Computed values

[r²SCAN+rVV10 with HSE06 band edges] P63mc KSnAs(10-10) on F-43m InP(100): valence band offset (KSnAs relative to InP) = 1.38 eV, conduction band offset (KSnAs relative to InP) = 0.860 eV
[r²SCAN+rVV10] Im-3m Na(110) on Pm-3m NiAl(110): ideal work of separation (W_sep) = 1.35 J/m2, shortest distance across the interface = 2.69 Å, work function difference (Na minus NiAl) = -1.87 eV
[r²SCAN+rVV10] hexagonal NbSe2 (0001)/rhombohedral Sb2TeSe2 (0001) (remark: this method failed a lab check: work of separation): ideal work of separation (W_sep) = 0.348 J/m2
[r²SCAN+rVV10 with HSE06 band edges] PbWO4 (101) (scheelite structure)–Ru (0001) interface: Φ_Bn = 1.66 eV
[r²SCAN+rVV10 with HSE06 band edges] tetragonal TeO2 (110) with a cubic AlP (111)A overlayer: valence band offset (AlP relative to TeO2) = 1.34 eV, conduction band offset (AlP relative to TeO2) = -0.522 eV
[r²SCAN+rVV10 with HSE06 band edges] cubic MgO (100) with a rhombohedral InSe (0001) overlayer: valence band offset (InSe relative to MgO) = 0.881 eV, conduction band offset (InSe relative to MgO) = -4.69 eV
[r²SCAN+rVV10] P4/nmm BaHfN2(001) on Fd-3m Ge(110), fit 2: ideal work of separation (W_sep) = 0.611 J/m2, shortest distance across the interface = 3.61 Å, dipole potential step across the interface = -2.79 eV
[r²SCAN+rVV10] Im-3m Ta(110) on Fm-3m Rh(111), fit 3: ideal work of separation (W_sep) = 6.08 J/m2, shortest distance across the interface = 2.44 Å, work function difference (Ta minus Rh) = -0.245 eV
[r²SCAN+rVV10] tetragonal BaNb7O9 (001)/TiO2 (100) [P4_2/mnm]: shortest distance across the interface = 2.73 Å, dipole potential step across the interface = -4.13 eV
[r²SCAN+rVV10] P-6m2 TaN(11-20) on I4/mcm W5Si3(100): ideal work of separation (W_sep) = 2.78 J/m2, shortest distance across the interface = 2.02 Å, work function difference (TaN minus W5Si3) = 0.361 eV
[r2SCAN meta-GGA] ZrSi on AlP(110): energy per unit interface area = -0.00177 J/m2
[r²SCAN+rVV10 with HSE06 band edges] Ti2CCl2–single-layer SnSe2 interface (remark: this method failed a lab check: a barrier's change between two contacts, against spectra): Φ_Bn = 0.202 eV, Φ_Bp = 1.23 eV
[r²SCAN+rVV10 with HSE06 band edges] monolayer HfS2 stacked on monolayer PdSe2: conduction band offset (HfS2 relative to PdSe2) = -1.08 eV
[r²SCAN+rVV10] tetragonal TaTe4 (100)/W (110) [Im-3m]: ideal work of separation (W_sep) = 2.16 J/m2, shortest distance across the interface = 2.66 Å, work function difference (TaTe4 minus W) = -0.0921 eV
[r2SCAN meta-GGA] cubic perovskite BaMoO3 (Pm-3m): largest local moment = 0.82 μB, magnetisation μ_0M = 0.00 T, abs((N_↑ − N_↓)/(N_↑ + N_↓)) at E_F = 0.00 %, ferromagnetic stabilization energy relative to the lowest competing magnetic order = -115 meV per magnetic atom
[r2SCAN meta-GGA] As2BaP (C2/m): formation energy = -0.79 eV per atom